Task: estimate the DFT (r2SCAN) result for P on O's site in alpha-Al2O3 (space group R-3c) (charge -1) (remark: such values missed their lab check).
Answer: ΔE<sub>B</sub>(O 1s) relative to the perfect crystal (initial state, mean of 2 atoms 2.8 Å from the defect centre, 3rd highest value among 3 kinds of site there) -0.92 eV, mean initial-state O 1s binding energy shift from the pristine crystal for 2 atoms at 2.8 Å from the defect centre, 2nd highest in value of 3 inequivalent sets there -0.84 eV, oxygen 1s initial-state chemical shift in binding energy, referenced to the perfect host and averaged over the 2 atoms in the highest-valued of 3 distinct sets located 2.8 Å from the centre of the defect -0.60 eV, oxygen 1s initial-state chemical shift in binding energy, referenced to the perfect lattice and averaged over the 2 atoms in the lower-valued of 2 distinct sets lying 2.9 Å from the centre of the defect -0.55 eV, initial-state O 1s core-level binding energy shift relative to the pristine crystal, averaged over 2 atoms at 2.9 Å from the defect center (higher value of 2 inequivalent site types at that distance) -0.46 eV and O 1s initial-state CLS (binding-energy scale, perfect-crystal reference) of one atom at a distance of 3.0 Å from the defect centre -0.40 eV

Q: What does r²SCAN+rVV10 give for an O atom (in CO; bonded to C) of reacted Cr(CO)6 (split into C5CrO5 (on Al and Ru) and CO (on Al and Ru)) on bare (110) face of RuAl (adsorbed at an areal density of 1.00/nm²) (remark: other products may be lower)?
A: The O-C bond distance is 1.18 Å and the height z (z = 0 at the top heavy atom of the adsorbate-free surface) is 2.6 Å.

Task: estimate the r²SCAN+rVV10 result for p-toluidine adsorbed on bare Mo(110) slab (1.12 nm² surface unit cell).
Answer: adsorption energy for molecular (undissociated) adsorption, negative if favourable -3.55 eV

Q: What does DFT-LDA give for Ca-V co-doped wurtzite AlN with 4.17% Ca and 2.08% V on the cation sites (zero external stress, random alloy modelled by one Al<sub>45</sub>Ca<sub>2</sub>VN<sub>48</sub> SQS)?
A: The c-axis longitudinal speed of sound under open-circuit conditions is 10.40 km/s.

Task: estimate the r²SCAN+rVV10 result for the reaction Si-CH3 + NH3 → Si-NH2 + CH4 of one molecule with one Si-CH3 bond in porous organosilica glass (SiCOH) with Me/Si = 2/3 (simulation cell: Si<sub>27</sub>C<sub>18</sub>O<sub>45</sub>H<sub>54</sub>) (initial state with the molecule beside one typical 1.83 Å bond, which joins the target Si (neighbors: 3 O, 1 C) to the leaving C (neighbors: 3 H, 1 Si, angles to this bond 110°, 110° and 112°)) (remark: the glass is a bond-switching model).
Answer: separation between the Si under attack and the departing C 1.83 Å, Si–N_mol distance at the attacked Si 4.31 Å, N–H distance (N from the molecule, H the transferred atom) 1.02 Å and r(leaving C···transferred H) 4.41 Å

Q: What does r²SCAN+rVV10 give for layered hexagonal (held flat) ZnO with Mg on 16.7% of the cation sites (stress-free, one quasi-random Zn40Mg8O48 cell) (remark: not checked against measurements)?
A: The energy referenced to the wurtzite polymorph is 76.1 meV per formula unit.

Q: What does HSE06 on r²SCAN geometries give for an In atom (bonded to 6 O at 2.13 to 2.42 Å) in amorphous In-Ga oxide (In:Ga = 1:1) (defect-free, quenched sample 3) (remark: such values missed their lab check, which had only other elements; a learned potential made the glass)?
A: The ¹¹⁵In quadrupolar coupling constant C_Q is 158 MHz.

Task: estimate the r²SCAN on r²SCAN+rVV10 geometries result for a C atom (in C6H19N3Sb; bonded to 3 H and N; C-N 1.45 Å; one of 4 alike) of reacted Sb(NMe2)3 (turned into C6H19N3Sb (with H from the slab, on O)) on SiO<sub>2</sub>(101) (α-cristobalite, single SiOH: 4.9 nm⁻²) (adsorbed at an areal density of 0.61/nm²) (remark: other products may be lower; less sure, as electrons probably drifted into a level that the hole pulls down).
Answer: QTAIM charge of C in the presence of the core hole, including the hole's charge -0.72 e and adsorbate Bader electron gain in the core-hole state (overstates charge transfer) 0.09